DFT results

r²SCAN gives cubic Na$_{3}$LaS$_{3}$ [I4$_{1}$32, No. 214] a net magnetic moment μ of 0.00 μ_B/atom.

r²SCAN gives rhombohedral Li$_{4}$BN$_{2}$Cl [R-3m, No. 166] a net magnetic moment μ of 0.00 μ_B/atom.

optB86b-vdW predicts that rhombohedral CaBi$_{2}$Te$_{4}$ [R-3m, No. 166] has a net magnetic moment μ of 0.00 μ_B/atom.

HSE gives CsLaO2 [P63/mmc] a net magnetic moment μ of 0.00 μ_B/atom.

r²SCAN predicts that monoclinic GePN$_{3}$ [Cc, No. 9] has a net magnetic moment μ of 0.00 μ_B/atom.

r²SCAN predicts that tetragonal TaMo$_{4}$ [I4/mmm, No. 139] has a net magnetic moment μ of 0.00 μ_B/atom.

r²SCAN predicts that cubic Li$_{2}$PdIn [F-43m, No. 216] has a net magnetic moment μ of 0.00 μ_B/atom.

r²SCAN gives tetragonal KGa$_{3}$Sn [I4mm, No. 107] a net magnetic moment μ of 0.00 μ_B/atom.

r²SCANh predicts that orthorhombic InI [Cmcm, No. 63] has a net magnetic moment μ of 0.00 μ_B/atom.

r²SCAN+rVV10 gives monoclinic RbCrSnS$_{4}$ [Pm, No. 6] a net magnetic moment μ of 0.00 μ_B/atom.

r²SCAN gives HoPd2Pb [Pmmn] (remark: 4f moments left out) a net magnetic moment μ of 0.00 μ_B/atom.

r²SCAN+rVV10 predicts that cubic CsNbI$_{6}$ [F-43m, No. 216] has a net magnetic moment μ of 0.00 μ_B/atom.

r²SCAN predicts that LaGeSi [P-6m2] has a net magnetic moment μ of 0.00 μ_B/atom.

optB86b-vdW predicts that rhombohedral CsNa$_{2}$Ag$_{3}$P$_{2}$ [R-3m, No. 166] has a net magnetic moment μ of 0.00 μ_B/atom.

r²SCAN predicts that trigonal LiCuZn$_{4}$ [P-3m1, No. 164] has a net magnetic moment μ of 0.00 μ_B/atom.

r²SCAN+rVV10 predicts that monoclinic BeSnF$_{4}$ [C2/c, No. 15] has a net magnetic moment μ of 0.00 μ_B/atom.

r²SCAN+rVV10 gives tetragonal Ta$_{5}$SnAs$_{4}$ [I4$_{1}$, No. 80] a net magnetic moment μ of 0.00 μ_B/atom.

r²SCAN+D4 predicts that orthorhombic La$_{2}$O$_{2}$(CO$_{3}$) [Cmcm, No. 63] has a net magnetic moment μ of 0.00 μ_B/atom.

HSE predicts that monoclinic SrGa$_{2}$SnO$_{6}$ [C2/m, No. 12] has a net magnetic moment μ of 0.00 μ_B/atom.

r²SCAN gives tetragonal ZrFeAl$_{5}$ [P4/mmm, No. 123] a net magnetic moment μ of 0.00 μ_B/atom.

r²SCAN predicts that tetragonal YAg$_{2}$Si$_{2}$ [I4/mmm, No. 139] has a net magnetic moment μ of 0.00 μ_B/atom.

r²SCAN gives rhombohedral Ca$_{3}$CoGaO$_{6}$ [R-3c, No. 167] a net magnetic moment μ of 0.00 μ_B/atom.

r²SCAN+rVV10 predicts that trigonal Ga$_{2}$HfS$_{4}$Cl$_{2}$ [P-3m1, No. 164] has a net magnetic moment μ of 0.00 μ_B/atom.

r²SCAN+rVV10 gives Li2BaBi2S2 [R-3m] a net magnetic moment μ of 0.00 μ_B/atom.